[r2SCAN meta-GGA] H interstitial defect in a low-density amorphous InGaZnO4 network (5.24 g cm⁻³), mean across O sites with 3 Ga in the first coordination shell (remark: a learned potential made the glass; not checked against measurements): energy relative to the average O site (charge +1) = 0.63 eV
[r2SCAN meta-GGA] V_O in a-In-Ga-O (In:Ga = 1:1), averaged over all O with 3 In and 1 Ga nearest neighbours (remark: a learned potential made the glass; not checked against measurements): energy relative to the average O site (charge +2) = -0.02 eV
[r2SCAN meta-GGA] interstitial H in amorphous In-Ga-Zn oxide (In:Ga:Zn = 1:4:1), mean over O sites bonded to 1 In + 2 Ga (remark: a learned potential made the glass; not checked against measurements): energy relative to the average O site (charge +1) = -0.04 eV
[r2SCAN meta-GGA] H interstitial in 1:1:2 (In:Ga:Zn) amorphous In-Ga-Zn oxide, averaged over all O with 2 In and 1 Zn nearest neighbours (remark: a learned potential made the glass; not checked against measurements): energy relative to the average O site (charge +1) = -0.37 eV